Al7MgP8 (P-4m2, no. 115) (far pair) was studied in SCAN (remark: doubtful: it includes the strain energy of another functional's geometry), where its E_int of the pair (< 0 for attraction) equals 0.071 eV.
GeAs5Te9 (Cm, no. 8) (middle pair) was studied in LDA (remark: doubtful: it includes the strain energy of another functional's geometry), where its E_int of the pair (< 0 for attraction) equals -0.048 eV.
Na4Li2MnBrCl7 (P42/mmc) (middle pair) was studied in SevenNet-l3i5 (machine-learned potential), where its E_int of the pair (< 0 for attraction) equals -0.008 eV.
Within MACE-MPA-0 (machine-learned potential), Ge3Si8P (Cm, no. 8) (far pair) (remark: doubtful: the cells may differ in a second way, such as a distortion that only some of them made, so their differences needn't come from the stated change) is found to have an E_int of the pair (< 0 for attraction) of -0.088 eV.
Within PET-MAD-S 1.6 (machine-learned potential), W9Ge6Si10Sb2 (C2/m, no. 12) (far pair) is found to have an E_int of the pair (< 0 for attraction) of -0.187 eV.
Within r2SCAN, Sc6Ga2CN7 (Cm) (far pair) (remark: doubtful) is found to have an E_int of the pair (< 0 for attraction) of 0.525 eV.
ordered In3Te3.5Se0.5 (C2/m, no. 12) (close pair) was studied in LDA (remark: doubtful: it includes the strain energy of another functional's geometry), where its E_int of the pair (< 0 for attraction) equals -0.017 eV.
Within PBEsol, HgGa7As8 (Cm, no. 8) (close pair) (remark: doubtful: it includes the strain energy of another functional's geometry) is found to have an E_int of the pair (< 0 for attraction) of 0.116 eV.